First-principles data

## amorphous InGaZnO4 (a-InGaZnO4), O atom (neighbours Ga at 1.85 Å (which has 4 O), Zn at 1.89 Å (3 O), Zn at 1.97 Å (4 O); 2.65 Å from the defect) at interstitial H (charge 0; as H on metal; nearest metals Zn at 1.7 Å, Zn at 1.7 Å, Ga at 3.1 Å, Ga at 3.2 Å and Zn at 3.4 Å)
HSE06 on r2SCAN geometries results
remark: a learned potential made the glass; the structure isn't a minimum in HSE06; this form is never the stable one in HSE06
isotropic ¹⁷O hyperfine coupling: -6.8 MHz
principal ¹⁷O hyperfine value (smallest in size): 13.6 MHz
principal ¹⁷O hyperfine value (middle in size): 13.7 MHz
principal ¹⁷O hyperfine value (largest in size): -47.5 MHz